| compound | theory | result |
|---|---|---|
| MgTe(10-10) [P63mc]/SnO2(100) [P42/mnm] interface | r2SCAN+rVV10 with HSE06 band edges | VBO (MgTe − SnO2) 2.83 eV; CBO (MgTe − SnO2) 3.09 eV |
| I4/mmm Ba2ZrS4(110) on I-42d CuGaSe2(101) | r2SCAN+rVV10 with HSE06 band edges | VBO (Ba2ZrS4 − CuGaSe2) -0.813 eV; CBO (Ba2ZrS4 − CuGaSe2) -0.815 eV |